First-principles data

otherwise hydrogen-saturated 2×1 silicon (001) surface, band of the bend of GeH bonded to Ge and two Si (2 modes per cell) at the reacting site after the step SiH3CH3(g) → SiH2CH3* + H* (at the two atoms of one dimer (bare Ge and bare Ge)), 2.4 nm² surface cell
functional: rev-vdW-DF2
remark: not checked against measurements; the product may have lower forms
surface-normal component of the infrared intensity per cell: 0.6 km/mol

α-cristobalite SiO2(101) with 4.9 single silanols per nm², band of the rock of SiH3 bonded to O (2 modes per cell) at the reacting site after the step Hf-O-H* + SiH3(NiPr2) → Hf-O-SiH3* + HNiPr2 (earlier: HfCl4 binds at O-H and loses Cl as HCl, then H2O replaces the grafted group's Cl with OH, releasing HCl (three times)), 1.6 nm² cell
functional: PBEsol
remark: not checked against measurements; the product may have lower forms; rough, from few k-points
IR band intensity per simulation cell (sum over both field directions parallel to the surface): 300 km/mol